Calculated properties

ZnAu$_2$Y$_6$ in Immm; r2SCAN; electronic density of states N(E$_F$) with SO coupling 0.82 per eV per atom
IrRh$_2$Co in Pmmm; r2SCAN; electronic density of states N(E$_F$) with SO coupling 1.15 per eV per atom; spin-orbit-corrected cohesive energy E$_{coh}$ 5.36 eV/atom
ZrInRa$_2$O$_6$ in Fm$\bar{3}$m; r2SCAN; electronic density of states N(E$_F$) with SO coupling 0.66 per eV per atom
YbLiSe$_2$ in P6$_3$/mmc; r2SCAN; electronic density of states N(E$_F$) with SO coupling 0.65 per eV per atom
IrFe$_3$ in I4/mmm; r2SCAN; electronic density of states N(E$_F$) with SO coupling 0.70 per eV per atom; spin-orbit-corrected cohesive energy E$_{coh}$ 5.07 eV/atom
In$_3$Au$_2$Sr in C2/m; r2SCAN; electronic density of states N(E$_F$) with SO coupling 0.36 per eV per atom
In$_5$AgHf$_4$ in P4/mmm; r2SCAN; electronic density of states N(E$_F$) with SO coupling 0.50 per eV per atom
Pt$_5$U in F$\bar{4}$3m; r2SCAN; electronic density of states N(E$_F$) with SO coupling 0.76 per eV per atom
Sn$_2$Sc$_2$Y$_2$O in I4/mmm; r2SCAN; electronic density of states N(E$_F$) with SO coupling 0.50 per eV per atom
U₂RhIn₈ in P4/mmm; r2SCAN; electronic density of states N(E$_F$) with SO coupling 0.39 per eV per atom
Pt4Cu3Sb in I4/mmm; r2SCAN; electronic density of states N(E$_F$) with SO coupling 0.31 per eV per atom
Ta$_2$AgO$_6$ in P4/mmm; r2SCAN; electronic density of states N(E$_F$) with SO coupling 0.51 per eV per atom
La4SnAs2 in I-42d; r2SCAN+rVV10; electronic density of states N(E$_F$) with SO coupling 0.89 per eV per atom
CoIrSi in P4/nmm; r2SCAN; electronic density of states N(E$_F$) with SO coupling 0.55 per eV per atom; spin-orbit-corrected cohesive energy E$_{coh}$ 5.58 eV/atom
Rh$_2$AuSe$_4$ in Fd$\bar{3}$m; r2SCAN; electronic density of states N(E$_F$) with SO coupling 0.58 per eV per atom
SnPd$_6$Sr$_2$B in R$\bar{3}$m; r2SCAN; electronic density of states N(E$_F$) with SO coupling 0.39 per eV per atom